Simulation summary

STi2 (Pnnm) by r2SCAN → shear modulus 92.0 GPa, Young's modulus 231 GPa, Poisson ratio 0.25, density 4.84 g/cm³, hydrostatic bulk modulus 157 GPa, universal anisotropy index 0.24 [experiment: density 4.6 g/cm³]
AlGa2Mg (Pnma) by r2SCAN → shear modulus 26.4 GPa, Young's modulus 69.9 GPa, Poisson ratio 0.32, density 4.39 g/cm³, hydrostatic bulk modulus 65.0 GPa, universal anisotropy index 0.67